[DFT (r2SCAN)] Co5Pd2 (space group No. 71), spin-unpolarized (remark: doubtful: it includes the strain energy of another functional's geometry): energy relative to the ferromagnetic start = 602.9 meV per Co atom